When Be on Al's site next to Ca on Al's site in wurtzite AlN (space group P63mc) (charge -1, spin 1/2, about C1 symmetry, nucleus: Al with 4 N at 1.85 to 1.92 Å, 1.92 Å from the atom with the most spin) is calculated with DD-PBE0 on HSE06 geometries (remark: the isotropic part lacks core polarization), the ²⁷Al isotropic hyperfine coupling constant is -22.5 MHz and the b(²⁷Al) = (A<sub>∥</sub> − A<sub>iso</sub>)/2 is 0.84 MHz.